Calculated properties

* IrNi5Cu4 (P4/mmm): PET-OMat-S (machine-learned potential) enthalpy of formation 0.04 eV per atom
* Hf2Ti2NbN5 (R-3m): PET-MAD-S 1.6 (machine-learned potential) enthalpy of formation -1.79 eV per atom
* CaNb2In4 (I4/mmm): DFT-LDA average volume per atom 21.0 Å^3/atom
* Ru2Co3Si10 (R-3m), at 10 GPa: GGA-PBEsol DOS near EF (about ±0.4 eV) 0.334 states/eV per atom
* Hf2TaPtS8 (P3m1): r2SCAN+rVV10 enthalpy of formation -1.36 eV per atom
* NbMnRuGa (F-43m), -4.5% biaxial strain in the (001) plane: r2SCAN+rVV10 DOS near EF (about ±0.2 eV) 0.782 states/eV per atom, Fermi velocity averaged over the Fermi surface 2.456 10⁵ m/s, spin polarisation near the Fermi level -49.84 %, highest spin magnetic moment among all atomic sites 3.131 μ_B, ΔE vs. the undeformed cell -11.12 meV/atom, mean in-plane normal stress in the tension-positive convention 1.723 GPa
* CuIr7 (Fm-3m), -2% biaxial strain in the (001) plane: HSE (remark: doubtful: the average over energy may be far from the value at the Fermi level itself, and can even change the other way) DOS near EF (about ±0.2 eV) 0.689 states/eV per atom
* Fe11Si (Cmmm): r²SCAN longest Fe–neighbour distance in the first coordination sphere 2.485 Å